Relaxed structures from a DFT study of P on C's site at the C core of the basal 30° Shockley partial in SiC (P63mc)

They can include metastable forms and reference structures, such as a clean host or a free molecule. Learned potentials proposed many of the starting structures, and made any amorphous part.

The defect in the dipole's cell (C447PSi448, charge +1), relaxed in r2SCAN:
896
Lattice="19.1785 -20.1684 -0.681 18.2296 20.1684 0.7312 0 0 12.3107" pbc="T T T"
Si 11.874 0.255 0.049
Si 20.823 -2.2 0.135
C 15.404 -0.337 0.089
C 17.266 -17.957 0.19
Si 20.824 -17.331 0.192
C 20.881 -15.441 0.246
C 20.899 -5.353 0.243
Si 19.109 -4.731 0.232
C 19.056 -2.835 0.162
C 24.434 -2.799 0.186
Si 15.501 -2.23 0.195
Si 26.21 -2.136 0.197
C 15.55 -15.435 0.285
Si 19.107 -14.808 0.258
C 19.138 -12.913 0.29
C 24.494 -12.919 0.31
Si 15.583 -12.29 0.326
Si 20.921 -12.287 0.29
C 15.593 -10.405 0.326
C 20.931 -10.397 0.302
Si 17.369 -9.775 0.303
Si 22.712 -9.76 0.322
C 17.364 -7.882 0.286
C 22.707 -7.859 0.317
Si 15.585 -7.268 0.301
Si 20.919 -7.244 0.284
C 15.568 -5.383 0.275
Si 13.789 -4.773 0.312
Si 24.475 -4.695 0.278
C 13.754 -2.883 0.273
Si 10.248 -2.32 0.347
C 13.805 -12.905 0.365
Si 26.279 -12.294 0.352
C 10.257 -10.393 0.429
C 26.285 -10.396 0.38
Si 12.036 -9.779 0.378
Si 28.068 -9.762 0.447
C 12.033 -7.896 0.359
Si 10.252 -7.292 0.421
Si 26.284 -7.208 0.39
C 10.249 -5.417 0.426
C 26.281 -5.298 0.358
C 28.066 -7.853 0.475
Si 8.478 -4.789 0.499
Si 29.895 -4.696 0.542
C 8.486 -2.906 0.538
C 31.673 -5.349 0.596
C 29.94 -2.8 0.603
Si 4.993 -2.223 0.65
Si 8.647 0.245 0.586
C 3.217 -2.844 0.665
Si 31.753 -2.19 0.689
C 5.069 -0.326 0.746
C 31.88 -0.297 0.836
Si 3.317 0.313 0.774
Si 35.418 0.322 0.836
Si 30.142 0.345 0.91
C 8.777 2.133 0.937
C 3.414 2.204 0.867
Si 6.989 2.802 0.906
C 30.202 2.242 1.025
Si 33.736 2.845 0.961
C 7.07 4.697 0.986
Si 5.283 5.349 0.957
Si 12.644 2.874 1.149
Si 28.481 2.971 1.143
Si 10.687 5.314 1.102
Si 32.016 5.373 1.07
C 10.688 7.219 1.118
C 12.51 4.729 1.231
C 28.49 4.827 1.164
Si 26.711 5.42 1.242
C 26.708 7.297 1.233
Si 12.474 7.863 1.201
Si 28.488 7.902 1.174
C 12.465 9.758 1.214
Si 24.926 10.397 1.229
C 24.927 12.279 1.225
Si 12.472 12.927 1.247
C 25.001 2.252 1.316
C 23.184 4.753 1.323
Si 16.086 5.355 1.324
Si 21.408 5.373 1.343
C 16.054 7.249 1.282
C 21.385 7.265 1.31
Si 17.832 7.879 1.304
Si 23.155 7.897 1.285
C 17.819 9.767 1.292
C 23.149 9.776 1.267
Si 14.25 10.395 1.26
Si 19.598 10.401 1.293
C 14.253 12.293 1.281
C 19.603 12.293 1.3
Si 17.828 12.917 1.308
Si 23.158 12.907 1.271
C 17.852 14.806 1.339
C 23.172 14.791 1.302
Si 16.08 15.44 1.338
Si 21.408 15.431 1.337
Si 25.076 0.353 1.438
C 14.384 2.19 1.395
C 19.713 2.215 1.429
Si 17.93 2.838 1.426
Si 23.228 2.865 1.373
C 17.869 4.726 1.358
C 16.131 17.335 1.399
Si 17.92 17.964 1.416
C 23.345 -0.297 1.528
Si 19.814 0.319 1.537
C 18 19.86 1.494
C 18.064 -0.323 1.578
Si 14.468 0.285 1.599
C 19.925 -17.959 1.718
Si 18.161 -17.328 1.737
C 16.398 -2.85 1.737
C 21.732 -2.822 1.697
Si 18.157 -2.213 1.689
Si 23.504 -2.181 1.69
C 12.685 -0.399 1.693
C 18.211 -15.439 1.792
Si 16.443 -14.806 1.824
Si 21.781 -14.812 1.795
C 21.814 -12.914 1.827
Si 18.249 -12.29 1.834
Si 23.599 -12.287 1.848
C 18.26 -10.403 1.84
Si 20.038 -9.768 1.838
C 14.696 -7.885 1.85
C 20.032 -7.872 1.825
Si 18.25 -7.256 1.818
C 18.229 -5.367 1.783
C 23.583 -5.333 1.819
Si 16.446 -4.746 1.796
Si 21.784 -4.718 1.776
C 27.208 -2.72 1.816
Si 12.845 -2.28 1.801
C 16.469 -12.914 1.855
Si 12.923 -12.278 1.915
C 12.928 -10.4 1.908
C 23.608 -10.393 1.867
Si 14.703 -9.776 1.868
Si 25.39 -9.754 1.911
C 25.388 -7.845 1.919
Si 12.914 -7.275 1.886
Si 23.597 -7.228 1.86
C 12.896 -5.387 1.871
Si 11.114 -4.773 1.949
Si 27.192 -4.652 1.903
Si 9.364 -9.778 1.977
C 9.361 -7.902 1.965
Si 7.588 -7.282 2.023
Si 28.965 -7.22 2.032
C 7.595 -5.405 2.046
C 11.069 -2.841 1.961
C 28.976 -5.316 2.05
Si 5.836 -4.753 2.106
Si 7.66 -2.265 2.118
Si 29.052 -2.158 2.143
Si 32.581 -4.72 2.159
C 5.873 -2.856 2.163
C 32.632 -2.824 2.227
Si 2.344 -2.209 2.215
C 7.825 -0.368 2.196
Si 34.43 -2.2 2.266
C 2.416 -0.313 2.292
Si 0.662 0.319 2.314
Si 6.014 0.287 2.275
Si 27.637 0.55 2.348
C 34.519 -0.305 2.364
Si 32.761 0.33 2.401
C 6.106 2.179 2.434
Si 4.323 2.824 2.424
C 29.275 -0.293 2.454
C 32.844 2.219 2.495
C 4.384 4.717 2.483
Si 9.511 2.818 2.552
Si 31.091 2.861 2.566
C 9.752 4.688 2.608
C 31.124 4.75 2.615
Si 7.961 5.349 2.551
C 7.995 7.243 2.58
Si 9.787 7.859 2.648
C 27.621 2.369 2.706
Si 29.37 5.417 2.695
C 29.376 7.295 2.705
C 9.786 9.759 2.677
Si 11.569 10.398 2.743
Si 25.854 2.918 2.826
C 25.828 4.791 2.799
Si 13.409 5.341 2.799
Si 24.057 5.397 2.846
C 13.376 7.235 2.758
C 18.722 7.256 2.85
C 24.043 7.282 2.822
Si 15.159 7.872 2.809
Si 20.496 7.886 2.846
Si 25.818 7.902 2.778
C 15.144 9.762 2.805
C 20.486 9.771 2.83
C 25.815 9.776 2.76
Si 16.928 10.398 2.828
Si 22.263 10.402 2.81
C 11.569 12.303 2.771
C 16.932 12.293 2.842
C 22.267 12.291 2.812
Si 15.153 12.918 2.83
Si 20.495 12.915 2.84
P 11.567 2.118 2.873
C 22.36 2.23 2.931
Si 15.256 2.829 2.947
C 15.195 4.714 2.867
C 20.53 4.736 2.894
Si 18.751 5.363 2.89
C 15.178 14.809 2.861
C 20.516 14.802 2.87
Si 18.748 15.437 2.887
C 18.793 17.331 2.945
C 26.056 -0.247 2.991
Si 22.451 0.335 3.048
C 17.044 2.205 2.976
Si 20.584 2.848 2.953
C 15.409 -0.335 3.138
C 20.703 -0.312 3.095
Si 17.16 0.308 3.093
C 19.054 -2.835 3.242
Si 20.819 -2.2 3.215
C 17.266 -17.957 3.267
Si 20.826 -17.332 3.269
C 20.882 -15.441 3.325
Si 19.107 -14.809 3.336
C 20.898 -5.354 3.322
Si 19.108 -4.731 3.311
C 13.75 -2.884 3.341
C 24.45 -2.787 3.262
Si 15.499 -2.232 3.264
Si 26.238 -2.117 3.281
C 15.551 -15.434 3.362
C 13.805 -12.905 3.443
C 19.138 -12.913 3.368
C 24.493 -12.919 3.389
Si 15.584 -12.29 3.402
Si 20.921 -12.288 3.368
Si 26.279 -12.296 3.437
C 15.593 -10.406 3.401
C 20.931 -10.397 3.38
Si 17.369 -9.775 3.38
Si 22.712 -9.761 3.4
C 12.034 -7.897 3.437
C 17.364 -7.882 3.362
C 22.706 -7.861 3.395
Si 15.586 -7.269 3.379
Si 20.919 -7.244 3.363
C 15.568 -5.383 3.35
C 26.284 -5.298 3.434
Si 13.789 -4.776 3.39
Si 24.481 -4.688 3.355
Si 11.822 -0.001 3.352
C 10.256 -10.391 3.507
C 26.285 -10.397 3.461
Si 12.037 -9.78 3.454
Si 28.068 -9.763 3.526
Si 10.252 -7.296 3.49
Si 26.285 -7.208 3.468
C 10.246 -5.423 3.498
C 28.067 -7.853 3.552
Si 8.469 -4.806 3.587
Si 29.894 -4.698 3.625
C 8.461 -2.934 3.649
Si 10.213 -2.365 3.616
C 31.672 -5.349 3.674
C 3.218 -2.844 3.737
C 29.936 -2.802 3.693
Si 4.995 -2.223 3.72
Si 31.748 -2.186 3.774
C 5.079 -0.327 3.791
Si 8.588 0.249 3.84
Si 3.322 0.312 3.833
C 31.86 -0.293 3.932
Si 35.42 0.322 3.914
C 3.418 2.203 3.945
Si 30.102 0.353 4.005
Si 6.985 2.806 4.029
Si 33.737 2.846 4.038
Si 5.282 5.35 4.041
C 8.758 2.139 4.085
C 30.205 2.24 4.109
C 7.067 4.7 4.07
Si 32.017 5.373 4.147
C 10.198 -0.557 4.201
Si 28.475 2.928 4.229
C 28.486 4.803 4.245
Si 10.692 5.307 4.198
C 10.69 7.214 4.194
C 12.518 4.72 4.349
Si 26.713 5.415 4.32
C 26.709 7.294 4.311
Si 12.474 7.861 4.281
Si 28.487 7.904 4.252
C 12.464 9.757 4.292
C 23.15 9.776 4.344
Si 14.25 10.395 4.338
Si 24.927 10.398 4.306
C 24.929 12.28 4.302
Si 12.472 12.927 4.324
Si 23.158 12.907 4.346
C 25 2.262 4.39
Si 23.229 2.866 4.447
C 17.868 4.725 4.437
C 23.184 4.754 4.4
Si 16.085 5.353 4.408
Si 21.409 5.374 4.42
C 16.053 7.248 4.361
C 21.385 7.265 4.387
Si 17.832 7.879 4.382
Si 23.155 7.897 4.362
C 17.819 9.767 4.37
Si 19.598 10.4 4.37
C 14.253 12.293 4.359
C 19.603 12.293 4.378
Si 17.828 12.917 4.386
C 17.852 14.806 4.417
C 23.173 14.792 4.375
Si 16.081 15.44 4.416
Si 21.408 15.431 4.412
Si 25.116 0.37 4.498
C 14.399 2.185 4.519
C 19.71 2.215 4.508
Si 17.927 2.836 4.507
C 16.132 17.334 4.476
Si 17.92 17.964 4.494
C 23.366 -0.289 4.588
Si 19.805 0.319 4.617
Si 12.654 2.867 4.61
C 18.001 19.859 4.573
C 18.046 -0.321 4.659
Si 14.556 0.28 4.68
C 19.928 -17.96 4.796
Si 18.162 -17.33 4.815
C 16.387 -2.846 4.817
C 21.737 -2.82 4.771
Si 18.15 -2.213 4.768
Si 23.509 -2.174 4.762
C 12.875 -0.42 4.802
C 18.212 -15.44 4.87
Si 16.443 -14.806 4.902
Si 21.78 -14.809 4.874
C 16.469 -12.913 4.933
C 21.813 -12.912 4.905
Si 18.249 -12.291 4.912
Si 23.6 -12.29 4.928
C 18.259 -10.403 4.918
C 23.608 -10.394 4.946
Si 14.708 -9.782 4.946
Si 20.037 -9.768 4.916
C 14.708 -7.898 4.927
C 20.031 -7.872 4.903
Si 18.248 -7.256 4.896
Si 23.598 -7.228 4.937
C 18.225 -5.366 4.861
C 23.584 -5.334 4.894
Si 16.441 -4.745 4.875
Si 21.787 -4.716 4.853
C 27.199 -2.73 4.897
Si 12.89 -2.313 4.909
Si 12.924 -12.277 4.992
C 12.929 -10.399 4.986
Si 25.391 -9.754 4.99
C 9.364 -7.894 5.045
C 25.388 -7.845 4.997
Si 12.932 -7.297 4.965
C 12.931 -5.428 4.952
Si 11.155 -4.858 5.028
Si 27.189 -4.656 4.981
C 11.171 -3.028 5.037
Si 9.365 -9.775 5.056
Si 7.587 -7.284 5.105
Si 28.965 -7.222 5.11
C 7.588 -5.411 5.13
C 28.974 -5.32 5.129
Si 5.826 -4.76 5.186
Si 32.583 -4.721 5.235
C 5.84 -2.871 5.245
Si 7.597 -2.26 5.204
Si 29.023 -2.146 5.222
C 32.636 -2.827 5.302
Si 2.351 -2.209 5.293
Si 34.432 -2.2 5.342
C 7.612 -0.361 5.297
C 2.435 -0.313 5.368
C 34.526 -0.306 5.439
Si 0.67 0.318 5.392
Si 5.921 0.299 5.369
C 29.162 -0.262 5.515
Si 32.772 0.331 5.47
C 6.078 2.187 5.529
Si 4.313 2.833 5.51
C 32.847 2.221 5.572
Si 31.095 2.863 5.64
C 4.379 4.722 5.564
Si 7.992 5.316 5.631
Si 9.792 2.748 5.683
C 9.794 4.653 5.696
C 31.126 4.751 5.692
C 8.006 7.224 5.657
Si 9.79 7.855 5.727
C 27.592 2.373 5.779
Si 29.371 5.42 5.764
C 13.38 7.248 5.843
C 29.377 7.296 5.779
C 9.786 9.757 5.754
C 25.816 9.778 5.838
Si 11.568 10.398 5.821
C 11.569 12.303 5.848
C 10.247 -0.532 5.914
Si 25.84 2.929 5.9
C 25.823 4.798 5.878
Si 13.41 5.361 5.899
Si 24.053 5.401 5.923
C 18.723 7.256 5.927
C 24.042 7.284 5.899
Si 15.162 7.877 5.889
Si 20.497 7.886 5.924
Si 25.818 7.903 5.855
C 15.146 9.765 5.883
C 20.487 9.771 5.908
Si 16.929 10.399 5.906
Si 22.264 10.403 5.888
C 16.932 12.293 5.92
C 22.268 12.292 5.89
Si 15.153 12.918 5.907
Si 20.496 12.916 5.917
C 15.179 14.808 5.939
C 20.518 14.803 5.948
C 25.949 -0.285 6.047
C 11.646 2.147 5.999
C 22.364 2.23 6.008
Si 20.586 2.847 6.031
C 15.198 4.717 5.953
C 20.532 4.736 5.971
Si 18.753 5.363 5.968
Si 18.749 15.437 5.965
C 18.797 17.332 6.022
Si 22.463 0.335 6.115
Si 27.591 0.554 6.142
C 17.055 2.204 6.065
Si 15.274 2.827 6.055
C 20.712 -0.312 6.168
Si 11.874 0.246 6.23
Si 17.159 0.307 6.194
C 17.266 -17.957 6.345
Si 20.824 -17.332 6.349
C 19.056 -2.835 6.317
C 24.434 -2.799 6.341
Si 20.823 -2.2 6.291
C 15.407 -0.336 6.255
C 15.55 -15.435 6.441
C 20.881 -15.442 6.403
Si 19.107 -14.808 6.414
C 19.138 -12.913 6.446
Si 20.921 -12.288 6.446
C 17.364 -7.882 6.442
Si 20.919 -7.244 6.44
C 15.568 -5.383 6.432
C 20.899 -5.353 6.399
Si 19.109 -4.731 6.387
Si 24.475 -4.695 6.434
Si 15.502 -2.229 6.359
Si 26.21 -2.136 6.352
C 13.804 -12.905 6.521
C 24.499 -12.925 6.466
Si 15.583 -12.29 6.481
C 15.593 -10.406 6.482
C 20.931 -10.397 6.458
C 26.287 -10.401 6.537
Si 12.036 -9.78 6.534
Si 17.369 -9.775 6.458
Si 22.712 -9.76 6.478
C 12.033 -7.897 6.516
C 22.707 -7.86 6.472
Si 15.586 -7.269 6.457
Si 26.285 -7.208 6.546
C 26.282 -5.298 6.513
Si 13.789 -4.775 6.478
C 13.755 -2.884 6.452
Si 10.251 -2.335 6.51
C 10.257 -10.393 6.585
Si 28.069 -9.764 6.603
C 28.066 -7.854 6.63
Si 10.252 -7.294 6.578
C 10.248 -5.422 6.585
Si 8.477 -4.793 6.656
Si 29.895 -4.696 6.698
C 8.486 -2.912 6.695
C 31.673 -5.348 6.751
C 3.217 -2.845 6.821
C 29.94 -2.8 6.758
Si 4.993 -2.224 6.807
Si 31.753 -2.19 6.844
Si 8.662 0.239 6.75
C 5.069 -0.329 6.903
Si 3.318 0.311 6.931
C 31.88 -0.296 6.991
Si 35.417 0.321 6.991
C 3.414 2.202 7.028
Si 30.142 0.345 7.065
C 8.844 2.111 7.134
Si 7.039 2.788 7.088
Si 33.736 2.845 7.116
C 7.086 4.685 7.145
Si 5.295 5.34 7.116
C 30.202 2.242 7.181
Si 32.015 5.373 7.225
Si 7.107 7.865 7.192
Si 28.48 2.971 7.298
C 28.49 4.827 7.319
Si 10.7 5.303 7.275
C 10.691 7.215 7.274
Si 28.487 7.902 7.329
C 12.503 4.688 7.414
Si 26.711 5.42 7.397
C 16.057 7.251 7.439
C 26.708 7.297 7.388
Si 12.473 7.866 7.362
Si 23.156 7.897 7.44
C 12.464 9.761 7.37
C 17.82 9.768 7.447
C 23.149 9.776 7.422
Si 14.25 10.396 7.416
Si 19.599 10.401 7.448
Si 24.926 10.397 7.385
C 14.253 12.294 7.436
C 24.928 12.278 7.382
Si 12.472 12.927 7.402
Si 23.158 12.907 7.427
C 25.001 2.252 7.471
Si 12.534 2.789 7.538
Si 23.229 2.865 7.527
C 17.873 4.727 7.515
C 23.185 4.753 7.478
Si 16.09 5.357 7.486
Si 21.409 5.374 7.498
C 21.385 7.265 7.465
Si 17.834 7.881 7.46
C 19.604 12.294 7.455
Si 17.828 12.918 7.463
C 17.852 14.806 7.494
C 23.173 14.791 7.458
Si 16.08 15.44 7.493
Si 21.408 15.43 7.493
Si 25.077 0.353 7.593
C 14.351 2.188 7.584
C 19.717 2.215 7.586
Si 17.936 2.839 7.588
C 16.131 17.335 7.554
Si 17.92 17.964 7.571
C 17.999 19.859 7.649
C 18.068 -0.324 7.736
C 23.346 -0.297 7.682
Si 19.816 0.319 7.693
Si 18.159 -2.214 7.846
Si 23.505 -2.181 7.845
Si 14.463 0.293 7.767
C 19.923 -17.959 7.873
Si 18.159 -17.329 7.893
C 18.211 -15.439 7.947
Si 21.785 -14.814 7.95
C 18.229 -5.367 7.938
Si 21.785 -4.718 7.932
C 16.402 -2.851 7.895
C 21.733 -2.823 7.852
C 12.671 -0.36 7.865
Si 16.442 -14.806 7.979
C 16.469 -12.914 8.011
C 21.816 -12.915 7.982
Si 18.249 -12.29 7.99
Si 23.602 -12.291 8.003
C 18.26 -10.403 7.996
C 23.609 -10.395 8.022
Si 14.703 -9.776 8.024
Si 20.038 -9.768 7.993
C 14.696 -7.885 8.005
C 20.032 -7.872 7.98
Si 12.914 -7.276 8.044
Si 18.25 -7.256 7.974
Si 23.598 -7.228 8.016
C 12.896 -5.388 8.03
C 23.583 -5.334 7.975
Si 16.447 -4.746 7.953
C 27.208 -2.72 7.971
Si 12.834 -2.247 7.976
Si 12.923 -12.278 8.071
C 12.928 -10.4 8.064
Si 9.364 -9.778 8.133
Si 25.391 -9.756 8.066
C 9.361 -7.902 8.122
C 25.388 -7.846 8.074
Si 11.116 -4.769 8.107
Si 27.192 -4.652 8.058
C 11.072 -2.84 8.119
Si 7.588 -7.28 8.181
Si 28.965 -7.22 8.187
C 7.597 -5.403 8.205
C 28.976 -5.316 8.205
Si 5.836 -4.753 8.262
Si 32.581 -4.72 8.314
C 5.875 -2.857 8.32
Si 7.662 -2.264 8.276
Si 29.052 -2.158 8.299
C 32.631 -2.824 8.382
Si 2.344 -2.209 8.371
Si 34.43 -2.2 8.421
C 7.823 -0.369 8.351
C 2.414 -0.314 8.447
Si 6.018 0.285 8.431
C 34.519 -0.305 8.52
Si 0.661 0.319 8.47
Si 27.637 0.55 8.503
C 29.275 -0.293 8.61
Si 32.761 0.33 8.557
C 6.119 2.174 8.593
Si 4.333 2.821 8.58
C 4.389 4.713 8.639
C 32.843 2.219 8.65
Si 31.091 2.861 8.721
Si 7.996 5.313 8.708
C 8.007 7.223 8.736
Si 9.777 2.729 8.764
C 9.79 4.646 8.773
C 31.124 4.75 8.77
Si 9.79 7.856 8.803
C 9.786 9.758 8.831
C 27.621 2.369 8.861
Si 29.369 5.417 8.851
C 13.378 7.238 8.912
C 29.376 7.295 8.86
Si 25.818 7.902 8.934
C 25.815 9.776 8.916
Si 11.568 10.401 8.898
C 11.569 12.305 8.926
C 11.606 2.132 9.048
Si 25.854 2.918 8.981
C 15.198 4.717 9.022
C 20.533 4.736 9.049
C 25.828 4.791 8.954
Si 13.404 5.341 8.951
Si 18.755 5.364 9.045
Si 24.057 5.397 9.001
C 18.725 7.257 9.005
C 24.043 7.282 8.977
Si 15.159 7.874 8.964
Si 20.498 7.886 9.002
C 15.145 9.764 8.961
C 20.487 9.772 8.985
Si 16.928 10.399 8.984
Si 22.263 10.403 8.966
C 16.932 12.294 8.997
C 22.267 12.291 8.968
Si 15.153 12.919 8.985
Si 20.495 12.915 8.995
C 15.178 14.81 9.017
C 20.516 14.802 9.026
Si 18.748 15.437 9.043
C 26.056 -0.247 9.146
C 17.049 2.205 9.132
C 22.364 2.23 9.086
Si 15.256 2.827 9.106
Si 20.589 2.848 9.109
C 18.793 17.33 9.1
Si 17.16 0.308 9.248
Si 22.452 0.335 9.203
C 15.412 -0.339 9.294
C 20.705 -0.313 9.25
C 17.266 -17.957 9.423
Si 20.825 -17.332 9.422
C 19.056 -2.836 9.398
C 24.45 -2.787 9.417
Si 15.5 -2.23 9.42
Si 20.821 -2.2 9.371
Si 26.238 -2.117 9.436
C 15.55 -15.434 9.518
C 20.882 -15.442 9.478
Si 19.107 -14.809 9.491
C 19.138 -12.914 9.523
C 24.496 -12.921 9.544
Si 20.921 -12.288 9.522
C 20.931 -10.398 9.534
Si 17.369 -9.774 9.535
C 17.364 -7.881 9.518
C 22.706 -7.861 9.55
Si 15.585 -7.267 9.534
Si 20.919 -7.245 9.518
C 15.566 -5.38 9.506
C 20.899 -5.354 9.478
Si 13.787 -4.767 9.545
Si 19.109 -4.732 9.466
Si 24.481 -4.688 9.511
C 13.749 -2.874 9.497
Si 11.796 0.249 9.461
C 13.805 -12.905 9.598
Si 15.584 -12.29 9.557
C 15.593 -10.406 9.557
C 26.286 -10.4 9.614
Si 12.036 -9.78 9.61
Si 22.712 -9.761 9.554
C 12.032 -7.898 9.593
Si 10.252 -7.292 9.646
Si 26.285 -7.208 9.622
C 26.284 -5.298 9.589
C 10.256 -10.392 9.663
Si 28.069 -9.763 9.68
C 28.067 -7.853 9.707
C 10.248 -5.419 9.654
Si 8.476 -4.794 9.743
C 31.672 -5.348 9.829
Si 29.894 -4.697 9.78
C 8.475 -2.918 9.805
C 29.936 -2.802 9.848
Si 10.23 -2.321 9.762
C 3.218 -2.844 9.892
Si 4.995 -2.223 9.875
Si 31.748 -2.186 9.929
C 5.076 -0.327 9.944
Si 3.32 0.311 9.986
Si 8.59 0.26 9.994
C 31.86 -0.293 10.088
Si 35.419 0.322 10.07
C 3.416 2.202 10.095
Si 30.102 0.353 10.16
C 8.806 2.14 10.228
Si 7.024 2.806 10.167
Si 33.736 2.846 10.193
C 7.077 4.697 10.223
Si 5.291 5.347 10.193
C 10.218 -0.504 10.321
C 30.205 2.24 10.265
Si 10.7 5.306 10.341
Si 32.016 5.373 10.302
Si 7.106 7.866 10.268
Si 28.475 2.928 10.385
C 28.486 4.803 10.401
C 10.691 7.217 10.35
Si 12.473 7.866 10.431
Si 28.487 7.904 10.407
C 12.464 9.761 10.445
C 25.001 2.261 10.546
Si 12.546 2.8 10.544
C 12.507 4.695 10.476
Si 26.713 5.414 10.475
C 16.056 7.25 10.514
C 21.385 7.266 10.543
C 26.709 7.294 10.466
Si 17.834 7.88 10.536
Si 23.156 7.897 10.518
C 17.819 9.768 10.525
C 23.15 9.777 10.499
Si 14.25 10.396 10.493
Si 19.599 10.401 10.525
Si 24.927 10.398 10.462
C 14.253 12.294 10.514
C 19.603 12.293 10.533
C 24.928 12.281 10.458
Si 12.472 12.927 10.48
Si 17.828 12.917 10.541
Si 23.158 12.908 10.502
C 23.173 14.792 10.53
C 14.366 2.191 10.646
Si 23.23 2.866 10.603
C 17.872 4.726 10.591
C 23.185 4.754 10.555
Si 16.089 5.356 10.556
Si 21.41 5.374 10.576
C 17.852 14.806 10.572
Si 16.081 15.44 10.571
Si 21.408 15.431 10.568
C 16.131 17.334 10.632
Si 17.92 17.964 10.649
C 23.366 -0.289 10.743
Si 25.116 0.37 10.654
C 19.716 2.214 10.661
Si 17.935 2.836 10.656
C 18 19.859 10.728
C 18.049 -0.323 10.813
Si 14.546 0.292 10.822
Si 19.806 0.318 10.771
C 19.927 -17.96 10.95
C 21.737 -2.82 10.927
Si 18.151 -2.213 10.922
Si 23.51 -2.174 10.918
C 12.855 -0.373 10.916
Si 18.161 -17.329 10.97
C 18.212 -15.44 11.025
Si 21.779 -14.808 11.027
C 18.226 -5.366 11.016
C 23.584 -5.334 11.049
Si 16.442 -4.744 11.029
Si 21.787 -4.716 11.008
C 16.391 -2.848 10.97
Si 12.88 -2.272 11.043
Si 16.442 -14.806 11.057
C 16.469 -12.913 11.088
C 21.813 -12.911 11.06
Si 12.924 -12.277 11.147
Si 18.249 -12.29 11.067
Si 23.599 -12.288 11.08
C 12.928 -10.399 11.141
C 18.259 -10.402 11.073
C 23.608 -10.393 11.1
Si 14.707 -9.781 11.101
Si 20.037 -9.768 11.071
Si 25.391 -9.754 11.142
C 14.706 -7.897 11.082
C 20.031 -7.872 11.058
Si 12.93 -7.294 11.119
Si 18.248 -7.256 11.051
Si 23.598 -7.228 11.091
C 12.928 -5.425 11.103
Si 27.189 -4.656 11.136
C 27.199 -2.73 11.052
Si 9.365 -9.774 11.211
C 9.364 -7.893 11.199
C 25.388 -7.844 11.151
Si 11.155 -4.842 11.18
C 11.169 -3.008 11.186
Si 7.587 -7.281 11.259
Si 28.965 -7.221 11.265
C 7.589 -5.406 11.284
C 28.973 -5.32 11.284
Si 5.826 -4.758 11.34
Si 32.583 -4.721 11.391
C 5.841 -2.87 11.399
Si 7.598 -2.255 11.355
Si 2.351 -2.209 11.448
Si 29.023 -2.146 11.378
C 7.607 -0.357 11.447
C 32.636 -2.827 11.458
Si 34.432 -2.2 11.497
C 2.434 -0.313 11.523
Si 0.669 0.318 11.547
Si 5.917 0.302 11.518
C 34.526 -0.306 11.595
Si 32.772 0.331 11.625
C 29.162 -0.262 11.671
C 6.075 2.191 11.66
C 32.847 2.221 11.728
Si 4.311 2.835 11.653
C 4.378 4.724 11.714
Si 9.784 2.753 11.816
Si 31.095 2.863 11.796
C 9.791 4.66 11.845
C 31.126 4.751 11.847
Si 7.99 5.32 11.782
C 8.005 7.228 11.814
C 27.592 2.373 11.934
Si 29.371 5.42 11.92
C 29.377 7.296 11.934
Si 9.789 7.858 11.879
C 9.786 9.759 11.909
C 25.823 4.798 12.034
Si 13.411 5.362 12.008
C 13.379 7.249 11.984
Si 15.162 7.877 12.04
Si 25.818 7.903 12.01
C 15.146 9.765 12.038
C 25.816 9.778 11.993
Si 11.569 10.399 11.976
Si 22.263 10.403 12.043
C 11.569 12.303 12.004
C 22.268 12.292 12.045
C 10.24 -0.507 12.064
C 11.639 2.155 12.061
Si 25.84 2.929 12.056
C 15.198 4.718 12.097
C 20.532 4.736 12.127
Si 18.753 5.363 12.122
Si 24.054 5.401 12.079
C 18.723 7.256 12.083
C 24.042 7.284 12.055
Si 20.497 7.886 12.079
C 20.487 9.771 12.063
Si 16.929 10.399 12.061
C 16.932 12.293 12.075
Si 15.153 12.918 12.063
Si 20.496 12.916 12.072
C 15.179 14.808 12.094
C 20.517 14.803 12.103
Si 18.749 15.437 12.12
C 25.949 -0.285 12.202
C 17.058 2.204 12.205
C 22.365 2.23 12.164
Si 15.278 2.827 12.162
Si 20.587 2.847 12.186
C 18.796 17.332 12.178
C 20.712 -0.312 12.323
Si 17.158 0.307 12.343
Si 22.463 0.335 12.271
Si 27.591 0.554 12.297
